DFT results

When an atomically thin sheet of BiSb3SeTe5 (+1% in-plane uniaxial strain perpendicular to the shortest lattice vector) is calculated with HSE06@PBE (remark: doubtful), the ionization potential is 5.25 eV. When an atomically thin sheet of ordered GeSe0.5Te0.5 (uniaxial ε = -1.5% along the shortest lattice translation) is calculated with DFT (PBEsol) (remark: doubtful), the ionization potential is 4.08 eV. We ran DFT (r2SCAN) on an atomically thin sheet of ordered CdS0.5Se0.5 (remark: doubtful) and found that its ionization potential is 4.96 eV. We ran DFT (r2SCAN) on an atomically thin sheet of NbReSe4 and found that its ionization potential is 5.52 eV. We ran DFT (PBEsol) on an atomically thin sheet of SnInBiTe4 (uniaxially strained by +3% along a shortest lattice vector, transverse dimensions unchanged) (remark: doubtful) and found that its ionization potential is 5.09 eV. When a sheet of ScSb3Se4Te2 (+3% uniaxial strain in its plane, at right angles to a shortest lattice vector) is calculated with DFT (PBEsol) (remark: doubtful), the ionization potential is 5.60 eV. When an atomically thin sheet of PbI2 (in-plane εxx = εyy = +1%) is calculated with HSE06@PBE, the ionization potential is 6.93 eV. When an atomically thin sheet of HfS2 is calculated with MS2, the ionization potential is 6.67 eV. When a sheet of VOCl is calculated with hybrid DFT (HSE06) (remark: doubtful: this k-mesh is coarse for a metal), the ionization potential is 7.21 eV. When an atomically thin sheet of Al2Si2P3Br3 is calculated with N12-SX (remark: doubtful), the ionization potential is 6.57 eV. When an atomically thin sheet of CrOCl is calculated with DFT (PBEsol), the ionization potential is 5.55 eV. We ran DFT (LDA) on an atomically thin sheet of PbFBr (fixed PbFI cell) and found that its ionization potential is 7.15 eV. When a sheet of ScTeCl is calculated with DFT (r2SCAN) (remark: doubtful), the ionization potential is 5.88 eV. When a sheet of WCrO6 is calculated with LDA+U (remark: doubtful), the ionization potential is 9.16 eV. We ran DFT (PBEsol) on an atomically thin sheet of K2O and found that its ionization potential is 1.73 eV. When an atomically thin sheet of ordered InBr0.5I0.5 is calculated with PBEsol+D3(BJ)+U (remark: doubtful), the ionization potential is 5.31 eV.